Ca2Ni2Zn in C2/c, #15
functional: DFT-r2SCAN
ε1 at 633 nm: -6.6
imaginary part of the dielectric constant at a wavelength of 633 nm: 19

Ca8Mg2Au in C2/m, #12
functional: DFT-r2SCAN
Au 5d electron count per atom (filled states): 9.8
centroid of the occupied Au 5d PDOS (EF = 0): -4.71 eV

RbPuRuO6 in Imma, #74
functional: DFT-r2SCAN
net spin moment: 0.22 Bohr magnetons per atom

NbBr3Cl in C2/m, #12
functional: r2SCAN+rVV10
energy offset between the first and second valence bands: 0.21 eV

CaInTe2 in P4/mmm
functional: r2SCAN+rVV10
density of states at the Fermi energy: 0.28 per eV per atom

C22H28MnN6O10S2 in P-1, #2
functional: r2SCAN+rVV10
net spin moment: 0.07 Bohr magnetons per atom

Sr2Pd2As in C2/m, #12
functional: r2SCAN+rVV10
density of states at the Fermi energy: 0.43 per eV per atom

CaMg3 in Fm-3m
functional: DFT-r2SCAN
unscreened Drude plasma energy: 5.05 eV
lowest-energy plasmon: 10.35 eV
Q_LSP (−ε′/ε″) at 633 nm: 0.93
percentage of solar radiation absorbed by an opaque slab: 27 %
VLT (10 nm film): 26 %
absorptive part ε2 of the interband dielectric function averaged from 800 to 2500 nm: 39

Nb3InSn in P21/m, #11
functional: DFT-r2SCAN
In-site Vzz: -11.2 ×10²¹ V/m²
ηQ(In): 0.38
magnitude of e²qQ/h at the In site: 209 MHz
highest ν_NQR(In): 34.4 MHz
Sn-site Vzz: -12.7 ×10²¹ V/m²
ηQ(Sn): 0.94

Rb2La2US6 in C2/m, #12
functional: r2SCAN+rVV10
electron effective mass at 8° from the a axis: 36 m0

Sr2MnNpO6 in P21/c, #14
functional: r2SCAN+U shifted to the HSE06 gap
refractive index n at 25° from [100] (λ = 589 nm): 2.57
principal index of refraction at λ = 589 nm with vibration direction 60° from c: 2.59
real part of the refractive index for E ∥ b at 589 nm: 2.59

Zr4GeP in P4/mcc, #124
functional: DFT-r2SCAN
unscreened Drude plasma energy: 3.32 eV
smallest principal Drude plasma energy ħω_p: 1.86 eV
lowest-energy plasmon: 17.73 eV
percentage of solar radiation absorbed by an opaque slab: 44 %
VLT (10 nm film): 24 %
width of the photon-energy range with hyperbolic dispersion: 0.00 eV